Calculated properties

| compound | theory | remark | energy change of the surface reaction, each species adsorbed on its own [eV] |
|---|---|---|---|
| the reaction Si3H8* + F* → SiH3SiH2SiH2* + HF* on Si/Ti-terminated C54-TiSi2(131) (axes a < b < c) | optB88-vdW//rev-vdW-DF2 | not checked against measurements; a bond is so stretched that an adsorbate may be little more than its pieces | 0.86 |
| the reaction SiH2(CH3)2* → SiH2CH3* + CH3* on W(110) | RPBE//rev-vdW-DF2 | not checked against measurements | -0.55 |